{"formula": "TaNiP", "sg": "Pnma", "case": "(100) surface, 12.1 Å film", "xc": "mBEEF", "near-Fermi-level density of states (DOS, window half-width ≈ 0.2 eV) [states/eV per atom]": 0.553}
{"formula": "CuAl7", "sg": "P4/mmm", "xc": "r2SCAN", "near-Fermi-level density of states (DOS, window half-width ≈ 0.4 eV) [states/eV per atom]": 0.343}
{"formula": "Ba3Nb4O12", "sg": "Im-3m", "case": "neutral hydrogen interstitial defect, 38-atom cell, chemical potentials of the pure elements", "xc": "LDA", "remark": "doubtful: it includes the strain energy of another functional's geometry", "defect formation enthalpy ΔH_f [eV]": 0.34}
{"formula": "Pd5NiGeSi2(010) surface", "sg": "Amm2", "case": "11.3 Å thick film", "xc": "HSE06", "calculated E_gap [eV]": 0.00}
{"formula": "Sr2LaRh4Sb3", "sg": "P-4m2", "case": "neutral antimony-site vacancy (4-fold site), 30-atom cell, chemical potentials of the pure elements", "xc": "PBEsol", "defect formation enthalpy ΔH_f [eV]": 3.19}
{"formula": "LaCoAs2", "sg": "P4/nmm", "xc": "PET-OMat-S (machine-learned potential)", "cell volume per atom [Å^3/atom]": 20.4}
{"formula": "Pb4SnS4Se(010) surface", "sg": "Imm2", "case": "8.9 Å thick film", "xc": "PBEsol", "γ_surf [J/m2]": 0.28}
{"formula": "V3Mo5", "sg": "Im-3m", "case": "neutral vanadium-site vacancy, 32-atom supercell, Mo-rich conditions", "xc": "HSE06", "remark": "doubtful: it includes the strain energy of another functional's geometry", "defect formation enthalpy ΔH_f [eV]": 4.15}
{"formula": "Rb2MgI4", "sg": "I4/mmm", "xc": "r2SCAN", "Voigt–Reuss–Hill shear modulus [GPa]": 5.92, "Young's modulus (Voigt–Reuss–Hill average) [GPa]": 15.59, "second-order elastic constant C11 [GPa]": 26.01, "second-order elastic constant C12 [GPa]": 6.08, "second-order elastic constant C13 [GPa]": 9.01, "second-order elastic constant C33 [GPa]": 27.14}
{"formula": "Ni3Te2Se4(010) surface", "sg": "C2/m", "case": "7.3 Å thick film", "xc": "r²SCAN+rVV10", "near-Fermi-level density of states (DOS, window half-width ≈ 0.2 eV) [states/eV per atom]": 0.506}
{"formula": "CaBi2SnO6", "sg": "R3", "case": "neutral oxygen-site vacancy (3-fold site), 40-atom cell, chemical potentials of the pure elements", "xc": "LDA", "remark": "doubtful: it includes the strain energy of another functional's geometry", "defect formation enthalpy ΔH_f [eV]": 4.20}
{"formula": "Y2Cu2O5(010) surface", "sg": "C2/m", "case": "5.8 Å thick film", "xc": "r²SCAN+rVV10+SOC", "γ_surf [J/m2]": 1.50}
{"formula": "HfSnS2Se2", "sg": "C2/m", "case": "phosphorus on the sulfur site (next to 3 Sn), substitution level 1/8", "xc": "mBEEF", "remark": "doubtful: it includes the strain energy of another functional's geometry", "substitutional energy [eV]": 2.24}
{"formula": "Mg6PtIn2", "sg": "P31m", "case": "zinc on the platinum site, substitution level 1/6", "xc": "SG4", "near-Fermi-level density of states (DOS, window half-width ≈ 0.4 eV) [states/eV per atom]": 0.364}
{"formula": "CeRh2Ge2", "sg": "I4/mmm", "xc": "LDA", "near-Fermi-level density of states (DOS, window half-width ≈ 0.2 eV) [states/eV per atom]": 1.801}
{"formula": "LaIrAl2", "sg": "R3m", "xc": "PBEsol", "near-Fermi-level density of states (DOS, window half-width ≈ 0.2 eV) [states/eV per atom]": 0.707, "Fermi-surface average of v_F [10⁵ m/s]": 3.646, "Voigt–Reuss–Hill shear modulus [GPa]": 38.02, "Young's modulus (Voigt–Reuss–Hill average) [GPa]": 100.2, "second-order elastic constant C11 [GPa]": 183.4, "second-order elastic constant C12 [GPa]": 86.99}
{"formula": "FeGeO3 clinopyroxene", "sg": "C2/c", "case": "(001) surface, 7.5 Å film", "xc": "HSE12", "largest atomic spin magnetic moment [μB]": 3.617}
{"formula": "pyrite-type palladium diselenide", "case": "yttrium on the palladium site, substitution level 1/8", "xc": "r2SCAN", "near-Fermi-level density of states (DOS, window half-width ≈ 0.4 eV) [states/eV per atom]": 0.543}
{"formula": "RuCoGaGe(110) surface", "sg": "F-43m", "case": "6.2 Å thick film", "xc": "HSEsol", "calculated E_gap [eV]": 0.00}
{"formula": "Ti3Co3Ge2Si", "sg": "P-62m", "xc": "LDA", "near-Fermi-level density of states (DOS, window half-width ≈ 0.4 eV) [states/eV per atom]": 0.799, "largest atomic spin magnetic moment [μB]": 0.000}
{"formula": "MoPt9In2", "sg": "P4/mmm", "case": "zinc on the platinum site (site 3 of 4), substitution level 1/18", "xc": "r²SCAN+SOC", "near-Fermi-level density of states (DOS, window half-width ≈ 0.4 eV) [states/eV per atom]": 0.545}
{"formula": "FrNa2Li3P2", "sg": "R-3m", "xc": "HSE06", "calculated E_gap [eV]": 1.43}
{"formula": "Sc4Pd2CuIn", "sg": "R-3m", "xc": "TM", "near-Fermi-level density of states (DOS, window half-width ≈ 0.4 eV) [states/eV per atom]": 0.752}
{"formula": "Si8CGe7", "sg": "Cm", "case": "neutral germanium-on-silicon antisite defect (site 3 of 6), 32-atom cell, chemical potentials of the pure elements", "xc": "SCAN", "remark": "doubtful: it includes the strain energy of another functional's geometry", "defect formation enthalpy ΔH_f [eV]": 0.09}